Simulation summary

We ran SevenNet-l3i5 (machine-learned potential) on Ti6Zn2Al3In (I4mm) and found that its bulk modulus B is 120 GPa.
When TiAg₃LiS₄ (P4̄3m, no. 215) is calculated with PBEsol+U, the bulk modulus B is 37 GPa.